DFT results

| Compound | Space group | System | Method | Remark | Result | experiment |
|---|---|---|---|---|---|---|
| InSc2N3 | Immm, no. 71 | substitutional oxygen impurity at the nitrogen site (O_N) (site 1 of 2), 1-in-15 replacement | GGA-PBEsol | - | a-axis length 3.213 Å; b lattice parameter 4.530 Å; lattice constant c 9.614 Å; average distance from the dopant site to its 6 nearest neighbors 2.322 Å; relative change in volume per atom -0.034 % | - |
| HfZrS3Se | P3m1 | P substituting for Se, 1 in 4 | GGA-PBEsol | doubtful | total spin magnetic moment of the cell 0.268 Bohr magnetons; largest local spin magnetic moment μ_spin 0.047 Bohr magnetons | - |
| Zr2TiHfO8 | I-42m, no. 121 | - | HSEsol | - | calculated maximum bandgap in the neighbourhood of the Fermi energy 5.067 eV; calculated E_LUMO − E_HOMO 5.067 eV | - |
| InI | Cmcm | sheet, 3 layers | rev-vdW-DF2 | - | E_vac − E_VBM 4.9 eV | - |
| Hf3GeO8 | P-43m, no. 215 | - | HSE | - | calculated maximum bandgap in the neighbourhood of the Fermi energy 5.951 eV; calculated E_LUMO − E_HOMO 5.951 eV | - |
| BiSbSTe2 | R3m, no. 160 | - | MS2 | - | average electron effective mass 0.21 m_0 | - |
| Ge2AlSi13 | P1, no. 1 | dopant pair: middle | r²SCAN | - | E(pair) − E(isolated defects) -0.030 eV | - |
| Li2GaPTe | P4/mmm | Si substituting for Ga, 25% Si | r2SCAN+D3(BJ) | doubtful | density of electronic states g(E) within roughly 0.4 eV on either side of the Fermi level 0.268 states/eV per atom | - |
| cubic spinel In2ZnO4 | - | - | SevenNet-0 (machine-learned potential) | - | bulk elastic modulus 135 GPa | - |
| defect chalcopyrite Al2CdTe4 | - | - | MS2 | - | V/N 32 Å³ per atom | - |
| hexagonal close-packed Pd | - | (0001) facet, 9.1 Å thin film | DFT-LDA | - | work function 5.7 eV | Pd (fcc (A1), Fm-3m): work function = 4.99 eV |
| Co4Ni3Cu5 | Pmm2 | - | r²SCAN | - | net spin moment 0.8 μB per atom | - |
| Ga4SbAs3 | P-43m | S substituting for As, 16.7% S | PBE+D3(BJ) | - | calculated E_LUMO − E_HOMO 0.000 eV | - |
| Zn3CdMg2Te6 | P3m1, no. 156 | neutral zinc monovacancy (V_Zn) (site 1 of 3), relative to the pure elements, supercell of 36 atoms | GGA-PBEsol | doubtful | E_f 2.6 eV | - |
| BeLiAs | P4/nmm, no. 129 | (100) facet, 5.6 Å thin film | AM05 | - | E_vac − E_VBM 4.2 eV | - |
| WSSe | P-3m1, no. 164 | freestanding sheet, number of layers: 4 | PBE+D3(BJ) | - | EA 3.6 eV | - |